First-principles data

SrMg2Ge2 [I4/mmm]; PET-OMat-S (machine-learned potential); isotropic shear modulus μ (Hill approximation) 28.32 GPa; VRH Young's modulus 69.84 GPa; single-crystal elastic constant C11 87.66 GPa; single-crystal elastic constant C12 12.78 GPa; single-crystal elastic constant C13 29.25 GPa; single-crystal elastic constant C33 74.85 GPa